First-principles data

Ge(100)-(2×1), with one H on each dimer atom, recoil ejection of GeH from the surface, kick along the outward normal to the group GeH as a whole, which has 3 Ge-Ge bonds to the surface and whose Ge lies 1.45 Å below the highest atom, 1.28 nm² cell at 0 K by r²SCAN molecular dynamics (remark: not checked against measurements) → outward kinetic energy left to the GeH once it has escaped (estimated after a recoil of 8.04 eV) 0.63 eV, outward kinetic energy left to the GeH once it has escaped (estimated after a recoil of 8.482 eV) 1.21 eV